Computed values

* MnB$_{2}$ (manganese diboride) in R$\bar{3}$m: r2SCAN shear modulus 185 GPa, Young modulus 417 GPa
* Li$_{3}$MoCl$_{6}$ in P31m: r2SCAN+U+rVV10 formation energy -1.67 eV/atom